DFT results

Compound & Symmetry & Functional & Bulk modulus B$_{0}$ [GPa] \\
\hline
CoFeNi$_{3}$ & Cm & r2SCAN & 210 \\